Computed values

gas-phase reaction GeMe3(NEt2) → GeMe3(NHEt) + C2H4; PBE0-D3(BJ); magnitude of the transition state's imaginary frequency: 915 cm-1; C-H distance in the transition state (breaking bond): 1.718 Å; N-C distance in the transition state (breaking bond): 1.557 Å; N-H distance in the transition state (forming bond): 1.139 Å
intermediate in the gas-phase formation of MoH(O)<sub>2</sub>Cl and AlH<sub>2</sub>Cl from MoO<sub>2</sub>Cl<sub>2</sub> and AlH<sub>3</sub> via ligand exchange, singlet state, after bond formation but before bond cleavage; PW6B95-D3(BJ)//ωB97X-D3(BJ) (remark: not checked against measurements); enthalpy at 298 K relative to the separated reactants: -94.7 kJ/mol
Ru(CO)<sub>3</sub> + Br⁻ channel of DEA to gaseous RuBr(CO)<sub>3</sub>; CCSD(T)//ωB97X-D3(BJ) (remark: not checked against measurements); thermochemical threshold energy at 0 K: -0.31 eV
hydrogen interstitial defect in a-Ga-Zn-O, Ga/Zn = 1/2, q = -1, H–Ga = 1.57 Å, nearest O at 2.80 Å from H; r2SCAN meta-GGA (remark: a learned potential made the glass; this method's wavenumbers just missed their lab check); highest harmonic wavenumber of H: 1884 cm-1; Bader charge of H: -0.41 e
gaseous ZrClBr, name: bromochlorozirconium; PBE0-D3(BJ)//ωB97X-D3(BJ) (remark: not checked against measurements); adiabatic ionization energy: 7.17 eV; vertical electron affinity: 1.25 eV
fcc iridium (111) junction with a 4-atomic-plane hcp titanium (0001) liner, stack listed bottom to top, 16:13:16 surface unit cells, maximum strain 1.8%, twist between close-packed rows of successive crystals 14° then 14°, leads twinned; r2SCAN meta-GGA (remark: an idealized interface); interlayer spacing (between the Ti and the upper Ir): 2.17 Å; shortest Ti-Ir distance (between the Ti and the upper Ir): 2.38 Å
amorphous InGaZnO_x (In/Ga/Zn molar ratio 1/1/2), 36 Zn atoms, defect-free, melt-quenched sample 4; r2SCAN with semicore states (remark: such values missed their lab check; a learned potential made the glass); mean size of the quadrupole coupling C_Q of ⁶⁷Zn (over all): 23.5 MHz; mean size of the quadrupole coupling C_Q of ⁶⁷Zn (over the 25 bonded to 4 O): 23.1 MHz; mean size of the quadrupole coupling C_Q of ⁶⁷Zn (over the 9 bonded to 5 O): 18.2 MHz
a-SiO<sub>2</sub> slab with 4.1 surface OH per nm², Mo(C6H6)2 adsorbed on a full inhibitor layer of (dimethylamino)trimethylsilane (bound by SiMe3(NMe2) + H* → SiC3H9* + C2H7N; 2.8 per nm²), surface cell area 1.45 nm²; r2SCAN+rVV10 (remark: one patch of a glass that a learned potential made; the slab has a lower form); shortest distance from the molecule's H to the surface's O: 2.49 Å; height of the precursor's Mo above the undisturbed layer's top heavy atom: 1.8 Å; net Bader charge of the adsorbed molecule: 0.01 e